DFT results

1. zincblende cadmium(II) selenide: a fit to the RPA's screening (on r2SCAN's bands) inverse range of the screening 1.18 Å⁻¹
2. Hf₂TaSi₂ (P4/mbm), element: Hf: r2SCAN, harmonic root-mean-square displacement of Hf along one axis at 298 K by r2SCAN 0.056 Å
3. tetragonal platinum monoxide (101) surface: DFT-r2SCAN surface energy 1.1 J/m²
4. LiCd₃ (P6₃/mmc): DFT-r2SCAN formation energy -0.2 eV per atom
5. ditantalum silicide (I4/mcm): DFT-r2SCAN theoretical band gap 0.0 eV [expt.: band gap 0 eV (metallic, no gap)]
6. Sc₂Cu₃Si (P6₃/mmc): Meep, on r2SCAN wire-grid extinction ratio at 365 nm 24.5 dB, wire-grid transmittance at 365 nm 65 %
7. samarium orthoantimonate (P2₁/c): r2SCANh, of the electrons alone, at long wavelengths birefringence 0.055, refractive index 1.976
8. PbTi2O6 (P-31m): HSE06 with independent particles electronic permittivity by independent particles on HSE06's bands 5.35, absorption coefficient at 193 nm on HSE06's bands 97.39 per μm